formula, space group, system, method, result, measured
ZnGa3Al12, No. 123, -, r²SCAN, lattice parameter along the a axis 3.947 angstrom; unit cell dimension c 16.48 angstrom, -
YAu2, I4/mmm, -, r²SCAN, lattice parameter along the a axis 3.725 angstrom; unit cell dimension c 9.016 angstrom, "a = 3.691, c = 8.959 Å (MoSi2 type)"
Mn2Rh3Ge, No. 164, -, HSE, calculated band gap 0.00 eV, -
YScSb2(010) slab, No. 59, 12.0 Å thin film, r²SCAN+rVV10, electronic density of states near the Fermi level (within about 0.2 eV) 0.100 states/eV per atom, -